Q: What does r2SCAN meta-GGA give for F replacing O in amorphous Al₂O₃ between ruthenium (0001) electrodes (in a-Al₂O₃, 4.3 Å from the outermost atomic plane of the electrode at interface 1, coordinated by 3 Al, 10.5×10¹³ cm⁻²) (remark: one site in one model; not checked against measurements)?
A: The defect formation energy at the electrode Fermi level, referenced to F₂ and O₂ molecules is -0.18 eV.

Q: What does r2SCAN meta-GGA give for interstitial F in a TiN(111)/m-HfO₂(001)/TiN(111) stack (1.3 Å from the terminating plane of the electrode at interface 1, density per area 6.3×10¹³ cm⁻²) (remark: one site in one model; not checked against measurements)?
A: The formation energy at the metal gate Fermi level, chemical potential from F₂ molecules is -4.55 eV.

Task: estimate the HSE06 hybrid DFT result for Al at the Hf site in amorphous HfO₂ and amorphous SiO₂ between TiN(001) electrodes with 1.7 additional O per nm² (9.3 Å from the electrode's outer plane at interface 1 (with the amorphous HfO2) and 2.9 Å from the boundary between the oxides, in the amorphous HfO2, at a site bonded to 7 O, 8.6×10¹³ per cm²) (remark: one site in one model; includes a wider rearrangement of the stack; a hybrid's energy for a metal is a doubtful reference; not checked against measurements).
Answer: ΔEf at the electrode EF, fcc Al and hcp Hf as chemical-potential references 0.43 eV